First-principles data

1. NaMnHfS4 [Cm, monoclinic]: r²SCAN plasma frequency 1.11 eV, rms Fermi velocity 2.40 ×10⁵ m/s, resistivity times mean free path 103 ×10⁻¹⁶ Ω m², lowest plasma frequency 0.40 eV, highest plasma frequency 1.33 eV, resistivity times mean free path along best axis 71.4 ×10⁻¹⁶ Ω m²